## Zr4ScN4 (I4/m)
isotropic Eliashberg theory in r2SCAN results
superconducting temperature by isotropic Eliashberg theory: 10.7 K